Q: What does r2SCAN give for the oxygen vacancy with an added nitrogen atom near the interface of amorphous Al$_2$O$_3$ deposited on β-Ga$_2$O$_3$($\bar{2}$01) (0.7 Å into the amorphous Al2O3 from interface 2) (remark: one site in one model; a metastable level in HSE06; the glass itself may hold the carrier; the defect moves or rebonds away from this site; includes a wider rearrangement of the stack; the same calculation in HSE06 missed its lab check)?
A: The (+3/+2) defect level above E$_V$ of β-Ga$_2$O$_3$ is 0.79 eV.

Q: What does HSE06 give for H interstitial near the interface of a-SiO$_2$ and the ($\bar{2}$01) face of β-phase Ga$_2$O$_3$ (1.6 Å into the amorphous SiO2 from interface 2, bonded to 1 O at charge +1, bonded to 1 Ga at charge -1) (remark: one site in one model; a metastable level; the H stays a proton, with its electrons on the stack's own atoms; this method missed its lab check)?
A: The (0/-1) defect level above E$_V$ of β-Ga$_2$O$_3$ is 1.96 eV, the transition level below conduction band of β-Ga2O3 (0/-1) is 2.23 eV, the thermodynamic transition level ε(0/-1) relative to the valence band maximum of amorphous SiO$_2$ is 2.37 eV and the energy from the 0/-1 transition level up to the amorphous SiO$_2$ CBM is 5.11 eV.